Simulation summary

HSE06 run on Zn4SeS3 (space group P-43m), Ag on Zn's site, an ordered alloy finished: dNN(Ag–S) at q = 0 = 2.44 angstrom, Ag displacement from the ideal lattice site, charge state 0 = 0.12 angstrom, dNN(Ag–S) at q = -1 = 2.47 angstrom, Ag displacement from the ideal lattice site, charge state -1 = 0.12 angstrom